1. zincblende Ge0.5Si0.5 (F-43m), N at an interstitial site, ordered model, charge +1, no free-carrier scattering, 1e20 defects/cm³: r2SCAN + T-matrix and Boltzmann transport (remark: this method missed its lab check on dopants that give free carriers; rough, as its electronic state depends on the k-points; the real, disordered material conducts heat much less well) κ_L (300 K, massless defect, IFC perturbation only) 40.9 W/mK
2. zinc-blende GaAs (F-43m), Ta on Ga's site, charge +2, no free-carrier scattering, 1e20 defects/cm³: HSE06 (partly with r2SCAN force constants) + T-matrix and Boltzmann transport (remark: the same calculation in r2SCAN missed its lab check on dopants that give free carriers; from a small supercell, whose images affect the defect strongly) κ_L (300 K, defect mass perturbation only) 28.8 W/mK